DFT results

| Formula | Symmetry | System | Method | Remark | Result |
|---|---|---|---|---|---|
| biaxially strained (−3.0%) clean Si(001)-(2×1) | - | reaction Bi (adatom) + Si (top layer) → Bi (top layer) + Si (adatom) (incorporation of an adatom), 2.22 nm² cell | RPBE//r2SCAN+rVV10 | not checked against measurements | incorporation energy (negative if favorable) 0.04 eV |
| the reactant complex of the gas-phase protolysis Ga(CH3)F2 + HF → GaF3 + CH4 | - | singlet | ωB97X-D3(BJ) | - | H–C distance (bond formed in the reaction) 3.60 Å; MBO of the H–C bond that forms in the reaction 0.00 |
| alpha-quartz SiO2 | P3221 | Ga on Si's site next to S on O's site, charge +2, spin 1/2, about C1 symmetry, nucleus: S with 1 O at 1.58 Å and 1 Si at 2.35 Å, part of the defect and with the most spin | HSE06 hybrid DFT | - | Voronoi spin population of the atom 0.716 electrons; integrated s spin density inside the atomic PAW sphere 0.019 electrons; p-orbital spin population in the atom's PAW sphere 0.463 electrons; d contribution to the site's PAW-sphere spin magnetisation 0.007 electrons |
| tetragonal SrTiO₃ | I4/mcm, #140 | point defect Hg_{Ti}, charge -2 | r2SCAN meta-GGA | such values missed their lab check, which had only other elements | initial-state Sr 3d BE shift vs. pristine bulk (one atom, 3.3 Å from defect center) 0.28 eV; initial-state Sr 3d core-level binding-energy shift relative to the perfect crystal, averaged over 4 atoms 3.4 Å from the defect center (3rd highest value among 3 site types at that distance) -0.01 eV; Sr 3d BE shift vs. defect-free bulk in the initial-state approximation (single atom 3.4 Å from the defect centre, 2nd highest in value of 3 environments at this distance) 0.02 eV; initial-state ΔEB(Sr 3d), defective minus perfect crystal, for a single atom 3.4 Å from the defect centre (highest signed value of 3 site types there) 0.12 eV; initial-state Sr 3d BE shift vs. pristine bulk (one atom, 3.5 Å from defect center) -0.02 eV; initial-state Ti 2p BE shift vs. the perfect crystal (avg. of 5 atoms, 3.9 Å from defect center) -0.34 eV |